{"formula": "hydroxyl-covered monoclinic HfO2(001) with a bridging OH density of 7.6 × 10¹⁴ cm⁻²", "case": "surface Hf atom (bonded to 8 O; 4.2 Å below the adsorbate-free surface's top heavy atom) beside reacted F2 (split into 2 × F (on Hf)), coverage = 0.95/nm2", "xc": "PBEsol ΔSCF on r²SCAN+rVV10 geometries", "remark": "its lab check passed, but had no case like this; its calibration, in a metal, may not carry over; other products may be lower; less sure for a transition metal in a compound", "binding energy Eb of the hafnium 4f7/2 level with respect to the vacuum level of the surface without adsorbates (calibrated to one measured line) [eV]": 21.21}